According to DFT-PBEsol, In4N3Cl3 (space group Cm) ((001) biaxial strain, ε = +1%) has a longest center-to-vertex distance in the Cl coordination polyhedron of 2.807 Å and a (001) out-of-plane strain of -1.218 %.
According to DFT-PBEsol, ordered CsCl0.6Br0.4 (space group Cmmm) (+1% strain applied along the [010] axis) has a longest center-to-vertex distance in the Cl coordination polyhedron of 3.618 Å and a mean transverse normal strain of -0.259 %.
At the PBE+D3(BJ) level, ScTaSb2Cl2 (space group P2/m) (at 4 GPa) shows a longest center-to-vertex distance in the Cl coordination polyhedron of 2.528 Å and a volume strain ε_V of -7.671 %.
At the DFT-r2SCAN level, ordered CaBr1.5Cl0.5 (space group Pm) (-1.2% strain applied along the [001] axis) shows a longest center-to-vertex distance in the Cl coordination polyhedron of 2.765 Å and a mean transverse normal strain of 0.504 %.
At the DFT-r2SCAN level, cotunnite (PbCl2) ((010) biaxial strain, ε = +2.25%) shows a longest center-to-vertex distance in the Cl coordination polyhedron of 3.208 Å.